DFT results

Calculations on an adlayer of CH3O on Si-terminated NiSi2(111) (1.15 nm² cell) with rev-vdW-DF2 (remark: not checked against measurements; the surface itself rearranges; may be far too high, as forms that rebuild the surface were set aside) yield an E_f/adsorbate (mean) at 11.3 per nm², gas references CH4, H2O and H2 of 0.56 eV.

With rev-vdW-DF2, we obtain for NH2 adlayer/MoSi2(10-11) (hexagonal phase, Si-terminated) (slab cell with a surface area of 1.07 nm²) (remark: not checked against measurements; the surface itself rearranges) a mean energy of formation per adsorbate from NH3(g) and H2(g) at 7.5 per nm² of -0.81 eV, a mean energy of formation per adsorbate from NH3(g) and H2(g) at 9.4 per nm² of -0.73 eV, a mean energy of formation per adsorbate from NH3(g) and H2(g) at 11.2 per nm² of -0.68 eV, a mean energy of formation per adsorbate from NH3(g) and H2(g) at 12.2 per nm² of -0.63 eV and a mean energy of formation per adsorbate from NH3(g) and H2(g) at 13.1 per nm² of -0.53 eV.

With optB88-vdW//rev-vdW-DF2, we obtain for adsorbed CHC on the Hf/N-terminated (100) surface of HfN (slab cell with a surface area of 1.03 nm²) (remark: not checked against measurements; the program warned about an electronic state) a mean energy of formation per adsorbate from CH4(g) and H2(g) at 1.0 per nm² of 2.90 eV and a mean energy of formation per adsorbate from CH4(g) and H2(g) at 7.8 per nm² of 3.13 eV.

With r2SCAN+rVV10//rev-vdW-DF2, we obtain for a layer of N,N'-dimethylacetamidinate adsorbed on Co(0001) (0.85 nm² cell, Me-amd: N,N'-dimethylacetamidinate) (remark: not checked against measurements; a forced packing, past saturation) an E_f/adsorbate (mean) at 4.7 per nm², gas references CH4, NH3 and H2 of 4.70 eV.